Simulation summary

| formula | space group | system | functional | remark | result |
|---|---|---|---|---|---|
| AlGaSe4Sr | P4/nbm | - | GGA-PBEsol | - | hole effective mass mh* harmonically averaged over directions 0.690 m_e; arithmetic mean of the Voigt and Reuss shear moduli 20.58 GPa; Young's modulus E in the Hill approximation 51.38 GPa; elastic modulus C11 53.78 GPa; elastic modulus C12 20.51 GPa |
| Ga2SeSi | I-42d | - | r2SCAN+rVV10 | - | hole effective mass mh* harmonically averaged over directions 0.208 m_e |
| As4Be4GeP2Sb2Si3 | P1 | - | r²SCAN | doubtful: the gap is so narrow that the bands may be inverted | hole effective mass mh* harmonically averaged over directions 0.233 m_e |
| alpha-ClNZr | - | two-dimensional (2D) nanosheet, 3L | TM | - | hole effective mass mh* harmonically averaged over directions 0.466 m_e |
| TeP2O6Cl2 | P-3 | - | LDA | - | hole effective mass mh* harmonically averaged over directions 2.891 m_e |
| HfS8Zr3 | P2/m | - | GLLB-SC | - | hole effective mass mh* harmonically averaged over directions 0.881 m_e |
| BaO3Pd | C2/m | - | MS0 | doubtful | hole effective mass mh* harmonically averaged over directions 2.449 m_e |
| Ga2SSe | P2/m | - | LDA | - | hole effective mass mh* harmonically averaged over directions 0.255 m_e |
| GaInS2 | P6_3mc | two-dimensional (2D) nanosheet, layer number N = 1 | r2SCAN+D3(BJ) | - | hole effective mass mh* harmonically averaged over directions 3.497 m_e |
| Cl2HgS2Sb2 | C2/m | - | GGA-PBEsol | - | hole effective mass mh* harmonically averaged over directions 0.339 m_e; arithmetic mean of the Voigt and Reuss shear moduli 8.49 GPa; Young's modulus E in the Hill approximation 22.04 GPa; highest phonon frequency at q = 0 for the cell used in the calculation 294.7 cm⁻¹; polycrystalline Poisson's ratio ν (Hill average) 0.298; polycrystalline longitudinal sound velocity 2.378 km s⁻¹ |
| Cd3S5Zn2 | Cm | - | r²SCAN | - | hole effective mass mh* harmonically averaged over directions 0.411 m_e |
| BaCa2Sn2Sr | Pmn2_1 | - | GGA-PBEsol | doubtful: the gap is so narrow that the bands may be inverted | hole effective mass mh* harmonically averaged over directions 0.348 m_e |
| CdNb2O6 | C2/m | - | MS-PBEl | doubtful | hole effective mass mh* harmonically averaged over directions 1.309 m_e |
| Be2MgZnGe4N8 | Pm | - | HSE | - | hole effective mass mh* harmonically averaged over directions 0.851 m_e; mixing energy relative to BeZnGe2N4 and BeMgGe2N4 in the Ama2 structure 0.087 meV atom⁻¹ |
| FeINaO6 | P312 | - | HSE | - | hole effective mass mh* harmonically averaged over directions 2.311 m_e; largest on-site spin moment 1.953 Bohr magnetons |
| Ir4LiNa3Sn4Ti4 | P-43m | - | LDA | doubtful | hole effective mass mh* harmonically averaged over directions 0.741 m_e |
| ZnBi2O4 | C2/m | - | r2SCAN+rVV10 | - | hole effective mass mh* harmonically averaged over directions 0.989 m_e |
| AlMg2NaS4 | I-42m | - | HSE | doubtful | hole effective mass mh* harmonically averaged over directions 1.808 m_e |
| Ac4Cl16Cs3K | R-3m | - | r²SCAN | doubtful | hole effective mass mh* harmonically averaged over directions 4.313 m_e |
| Cl2Cs2F2Pb | I4/mmm | - | GGA-PBEsol | - | hole effective mass mh* harmonically averaged over directions 0.652 m_e; arithmetic mean of the Voigt and Reuss shear moduli 10.88 GPa; Young's modulus E in the Hill approximation 28.37 GPa; elastic modulus C11 58.06 GPa; elastic modulus C12 20.37 GPa |
| Ca4PoTe3 | Pm-3m | - | GAM | - | hole effective mass mh* harmonically averaged over directions 0.317 m_e; arithmetic mean of the Voigt and Reuss shear moduli 20.16 GPa; Young's modulus E in the Hill approximation 49.84 GPa; highest phonon frequency at q = 0 for the cell used in the calculation 149.2 cm⁻¹; mixing energy relative to CaPo and CaTe in the Fm-3m structure 6.295 meV atom⁻¹; polycrystalline Poisson's ratio ν (Hill average) 0.236 |
| Fr2H6Pd | Fm-3m | - | r2SCAN+rVV10+SOC | - | hole effective mass mh* harmonically averaged over directions 1.424 m_e |
| S2Si | P4_2/nmc | - | r2SCAN+D3(BJ) | doubtful | hole effective mass mh* harmonically averaged over directions 0.975 m_e; polycrystalline Poisson's ratio ν (Hill average) 0.245 |
| Ag2MgSiTe4 | I-42m | - | r²SCAN | - | hole effective mass mh* harmonically averaged over directions 0.281 m_e; arithmetic mean of the Voigt and Reuss shear moduli 14.37 GPa; Young's modulus E in the Hill approximation 38.87 GPa; elastic modulus C11 56.80 GPa; elastic modulus C12 38.71 GPa; elastic modulus C13 37.13 GPa |
| CdZn3O4 | I-42m | - | GGA-PBEsol | doubtful: the gap is so narrow that the bands may be inverted | hole effective mass mh* harmonically averaged over directions 0.169 m_e |
| BaLi2SSeSiTe2 | Cm | - | LDA | - | hole effective mass mh* harmonically averaged over directions 0.628 m_e; mixing energy relative to Li2BaSiSSe3 and Li2BaSiSTe3 in the Cm structure 2.544 meV atom⁻¹ |
| AlO4V | Fd-3m | - | TM | - | hole effective mass mh* harmonically averaged over directions 1.407 m_e |
| Ag2Cl6Hf | P-31m | - | rVV10 | doubtful | hole effective mass mh* harmonically averaged over directions 1.750 m_e |
| Al2Bi3Cs3GaH3 | R3 | - | GGA-PBEsol | - | hole effective mass mh* harmonically averaged over directions 0.061 m_e; arithmetic mean of the Voigt and Reuss shear moduli 14.17 GPa; Young's modulus E in the Hill approximation 35.48 GPa; highest phonon frequency at q = 0 for the cell used in the calculation 1577 cm⁻¹; mixing energy relative to CsGaBiH and CsAlBiH in the P3m1 structure 1.799 meV atom⁻¹; polycrystalline Poisson's ratio ν (Hill average) 0.252 |
| Janus SSeSn | P3m1 | two-dimensional (2D) nanosheet, 3L | LDA | - | hole effective mass mh* harmonically averaged over directions 0.658 m_e |
| MgO6Ta2 | C2/m | - | rSCAN | doubtful | hole effective mass mh* harmonically averaged over directions 2.811 m_e |
| AsKO6Se | P312 | - | GGA-PBEsol | doubtful | hole effective mass mh* harmonically averaged over directions 5.843 m_e |